Simulation summary

Q: What does HSE06 give for the (010) face of Pd2AsTe (space group P21/c) (film thickness 16.1 Å)?
A: The density of states within about 0.2 eV of the Fermi level is 0.377 states/eV per atom.

Q: What does BEEF-vdW give for a Sn-for-Ga substitution in AuAg4Ga (space group Amm2) (1 in every 6 substituted)?
A: The density of states within about 0.4 eV of the Fermi level is 0.276 states/eV per atom.